Computed values

When antiperovskite Li3TeH is calculated with DFT-PBEsol, the volume is 14.3 Å³ per atom. We ran DFT-r2SCAN on Mg5ZnTe3Se3 in R3 and found that its volume is 29.1 Å³ per atom.